Calculated properties

## gas-phase reaction Mo(cyclo[CH2CHCHCHCHCHCH])(CO)2 + Si(OH)(CH3)(OSiH3)2 → MoH(cyclo[CH2CHCHCHCHCHCH])(OSi(CH3)(OSiH3)2)(CO)2, second reactant: a molecular model of a silanol beside a methyl; surface modeled: a low-k organosilicate
PW6B95-D3(BJ)//ωB97X-D3(BJ) results
remark: not checked against measurements
ΔH‡ (298 K, singlet path, vs. separated reactants): -4.5 kJ/mol

## H₂O* + Cl* → HCl* + OH* on the Si-terminated HfSi(210) surface (b < c < a)
optB88-vdW//rev-vdW-DF2 results
remark: the same calculation in rev-vdW-DF2 missed its lab check; freeing the products takes more than this barrier; no saddle was found on the path; a reactant or product has no intact minimum
maximum energy along the proposed reaction path, relative to the separately adsorbed reactants: 1.14 eV

## pristine β-Si₃N₄(0001), C atom (bonded to H and 2 C, and to Si of the surface) of intact adsorbed HfCp(NMe2)3, coverage 0.67 per nm²
HSE06 ΔSCF on r2SCAN+rVV10 geometries results
remark: its lab check passed, but had no case like this; the surface is metastable, as it has a lower form; partly dissociated, with a bond stretched by over 18%; at best metastable, as a reacted form is lower
C 1s binding energy (referenced to the vacuum level of the adsorbate-free surface, calibrated to one measured line): 289.98 eV

## Ru(0001) with one hcp-bound O atom per four top-layer Ru atoms (2×2 periodicity), O atom (bonded to S, and to Ru of the surface) of intact adsorbed SO2, coverage 0.99 per nm²
r2SCAN ΔSCF on r2SCAN+rVV10 geometries results
binding energy of the O 1s photoemission line (zero at the Fermi level, calibrated using one measured line): 530.30 eV

## reaction Al(N(CH3)2)3* → Al(N(CH3)2)2* + N(CH3)2* on Al/Cu-terminated η2-CuAl(001) (axes b < c < a)
harmonic transition-state theory on RPBE//rev-vdW-DF2 results
base-10 logarithm of the forward reaction rate constant in s⁻¹ at 200 °C: 5.5
base-10 logarithm of the forward reaction rate constant in s⁻¹ at 300 °C: 6.9
base-10 logarithm of the forward reaction rate constant in s⁻¹ at 400 °C: 7.9
log₁₀(k_−1/s⁻¹), reverse step, per site with θ = 1 for each reacting adsorbate, T = 300 °C: 6.8
log10 of the reaction probability per gas-surface collision at 300 °C: -1.0

## zinc-blende SiGe, Si-site Mn (MnSi), an ordered alloy, charge -1, spin 2, about Cs symmetry
HSE results
remark: may be spin-contaminated
total spin population on the Ge atoms: -0.41 electrons
total spin population on the Mn atoms: 4.46 electrons
total spin population on the Si atoms: -0.06 electrons

## amorphous SiOₓ with x = 1.5 (modelled as Si44O66), reaction Si-O + HCl → Si-Cl + H-O of one molecule with one Si-O bond, at one 1.66 Å bond picked for a low transition state, with the attacked Si bonded to 2 O and 2 Si, and the leaving O to 2 Si at an angle of 145° to the bond
transition-state theory on r2SCAN+rVV10 results
remark: not checked against measurements; the glass is a bond-switching model; rough, as the saddle's unstable mode wasn't resolved; no tunnelling or back reaction
log10 of the pre-exponential factor in s⁻¹ at 25 °C, including the zero-point contribution: 11.3
log10 of the reaction rate constant k in s⁻¹ at 400 °C, starting from the molecular precursor state beside the bond: 6.9
log₁₀ of the pseudo-first-order rate constant per bond in s⁻¹, in equilibrium with gas at 1 bar and 400 °C: 2.9
log10 of the pre-exponential factor in s⁻¹ at 400 °C, including the zero-point contribution: 11.8
log10 of the reaction rate constant k in s⁻¹ at 900 °C, starting from the molecular precursor state beside the bond: 9.2
log₁₀ of the pseudo-first-order rate constant per bond in s⁻¹, in equilibrium with gas at 1 bar and 900 °C: 4.1

## cubic boron arsenide in F-43m, #216, B-site Bi (BiB), in its lowest form at each charge
HSEsol results
remark: not checked against measurements
relaxation volume of the defect with charge 0: 27.0 Å3
dE_f/dε for biaxial strain in the (001) plane, tension positive, q = 0: -382 meV/%
strain derivative of the defect formation energy for uniaxial stress along [110] (tensile strain positive), charge state 0, minimum over defect orientations: -213 meV/%
maximum ∂E_form/∂ε over orientations, uniaxial tension along [110] with lateral relaxation, charge state 0: -161 meV/%

## cubic Al₃Sc (scandium trialuminide) in Pm-3m, #221, randomly distributed Ag_Al substitutional defects, 2.9 per 100 lattice sites, or 4% of the Al sites
LDA on PBEsol geometries results
Fermi-level DOS per atom: 0.32 states/(eV atom)

## Cl_O defect in a-In-Ga-Zn-O with a cation ratio of In:Ga:Zn = 1:4:1, at an O site originally bonded to Ga at 1.83 Å, Ga at 1.87 Å, In at 2.25 Å
DD-PBE0 results
remark: a learned potential made the glass; not checked against measurements; one site in one model
Fermi level, counted upwards from the conduction band minimum, at which the ion takes two electrons and parts into a neutral O vacancy and a distant ion (charge +1): -0.38 eV

## intermediate in the aqueous oxidation of the Ge-Sn bond of Ge(OH)3-SnH3 (a cluster model of GeSn) by peracetic acid, 3 further explicit waters, etchant at 1 mol/L, multistep oxidation; at this point: adduct
ωB97M-V/SMD//B3LYP-D4 results
WBI of the Ge–Sn bond to the leaving group: 0.86
q_IAO(central Ge): 1.22 e
IAO charge on the leaving Sn: 0.57 e

## short-circuited TiN(111)/ZnO(0001)/TiN(111) capacitor with a wurtzite film and N-terminated electrodes, 8 cation planes thick, rock-salt TiN strained to fit the film, single domain
LDA on r2SCAN+rVV10 geometries results
remark: the same calculation in r2SCAN+rVV10 missed its lab check; an electrode reconstructed; an interface reacted; a band edge may be pinned at the Fermi level; includes any change in the interface's bonding
electron barrier change ΔΦn upon polarization switching (away from the electrode minus toward it): 0.32 eV

## low-density a-InGaZnO₄ (ρ = 4.75 g/cm³), O atom (of a hydroxyl; neighbours Ga at 1.91 Å (which has 4 O), Zn at 1.93 Å (3 O); H at 0.994 Å; 0.99 Å from the defect) at two interstitial H from a split H2 (charge 0; as one H on metal and a hydroxyl; the metals nearest to either H are Zn at 1.6 Å, Ga at 2.5 Å, Zn at 2.5 Å, Ga at 3.2 Å and In at 3.7 Å)
LAK on r2SCAN geometries results
remark: such values missed their lab check; a learned potential made the glass
C_Q(¹⁷O): 5.89 MHz
asymmetry parameter of the nuclear quadrupole interaction: 0.77

## AlN (aluminum nitride), Y–Hf complex (YAl–HfAl), charge 0, spin 1/2, about C1 symmetry, nucleus: Al with 4 N at 1.86 to 1.90 Å, 3.14 Å from the atom with the most spin
PBEsol on HSE06 geometries results
remark: the isotropic part lacks core polarization
isotropic component of the aluminum-27 hyperfine interaction: 18.4 MHz
²⁷Al dipolar hyperfine coupling b (A∥ = a_iso + 2b): 0.73 MHz

## adsorbate-free Rh(111), reaction RuO4 → RuO3* + O* (dissociative adsorption), 0.99 nm² cell
r2SCAN+rVV10 results
remark: this method missed its lab check on barriers; a barrierless path may exist; r2SCAN+rVV10's magnetism here may be an artefact
activation energy from the adsorbed state: 0.61 eV
transition state energy with respect to the isolated reactants: -2.91 eV
reverse activation energy: 1.04 eV

## cubic indium oxide, In-site Mn (MnIn), C2-symmetric In site, charge +2, 2 unpaired electrons, no free-carrier scattering, 1e20 defects/cm³
r2SCAN + T-matrix and Boltzmann transport results
remark: this method missed its lab check on dopants that give free carriers; leaves out scattering by the defect's spin or reorientation; sensitive to a small gap between the defect's levels
lattice thermal conductivity at room temperature with defect scattering from the mass difference only: 13.1 W/m·K